[rMS-RPBEl] Ta2Se (P4/nmm, tetragonal), substitutional Na impurity at the Ta site (Na_Ta) (13-fold site), 1/16 substitution (remark: doubtful: it includes the strain energy of another functional's geometry): substitution energy = 0.83 eV